{"compound": "orthorhombic AcIn₄", "space_group": "Imma", "method": "r²SCAN+rVV10", "ρ_calc [g/cm3]": 8.18, "E_hull (compound itself excluded from the hull) [meV atom⁻¹]": 5, "cohesive energy of the solid [eV per atom]": 3.34, "DOS at the Fermi level [per eV per atom]": 0.44}
{"compound": "orthorhombic MgCuSb", "space_group": "Pnma", "method": "Boltzmann equation in r²SCAN", "coherence fraction κC/(κP + κC) at 300 K from r2SCAN BTE calculations [%]": 35.00, "mean relative phonon linewidth at 300 K (r2SCAN) [%]": 6.7}
{"compound": "(112̄3)-oriented rhombohedral Sr₂Zr₇O₁₆ surface", "space_group": "R3̄", "method": "r2SCAN meta-GGA", "VBM depth below vacuum [eV]": 6.53}
{"compound": "Ni9In3H2", "space_group": "P-3m1", "method": "Meep, on r²SCAN", "extinction ratio of the wire grid at 193 nm [dB]": 25.5, "193 nm transmittance as a wire-grid polarizer [%]": 28}
{"compound": "monoclinic Ir₃Si₅", "space_group": "P2₁/c", "method": "r2SCAN meta-GGA", "volume [Å³/atom]": 14.8}
{"compound": "orthorhombic Sc₃ReO", "space_group": "Cmcm", "method": "r2SCAN meta-GGA", "volume [Å³/atom]": 16.2}
{"compound": "AgAuZn2", "space_group": "Fm-3m", "system": "(100) surface", "method": "r2SCAN meta-GGA", "workfunction [eV]": 4.26}
{"compound": "ZrCuCd2", "space_group": "I4/mmm", "method": "r2SCAN meta-GGA", "formation energy per atom [eV per atom]": -0.15}
{"compound": "rhombohedral LiY₃Te₄", "space_group": "R3̄m", "method": "r²SCAN+rVV10", "ρ_calc [g/cm3]": 5.69, "E_hull (compound itself excluded from the hull) [meV atom⁻¹]": 23, "cohesive energy of the solid [eV per atom]": 4.62, "DOS at the Fermi level [per eV per atom]": 0.37}
{"compound": "triclinic Sr₆YMn(BO₃)₆", "space_group": "P1̄", "method": "r²SCAN+U", "bulk modulus B0 [GPa]": 87}
{"compound": "tetragonal Zn₄TeSe₂S", "space_group": "I4̄2m", "method": "r2SCAN meta-GGA", "κph,a (300 K, r2SCAN BTE) [W/(m K)]": 12.45, "κ_lat,b (300 K, BTE, r2SCAN) [W/(m K)]": 12.45, "c-axis lattice thermal conductivity at 300 K from the Boltzmann transport equation with r2SCAN [W/(m K)]": 12.89, "MFP below which phonons contribute 50% of κ_lat at 300 K (r²SCAN, BTE) [nm]": 183.4, "isotope-pure κph at T = 300 K, averaged over directions (BTE, r2SCAN) [W/(m K)]": 13.16, "fractional four-phonon contribution to the inverse lifetime of heat-carrying phonons at 300 K from Boltzmann transport theory at the r2SCAN level [%]": 13.8}
{"compound": "ZnAlSbTe", "space_group": "R3m", "method": "HSE06+D3", "calculated Eg [eV]": 2.16}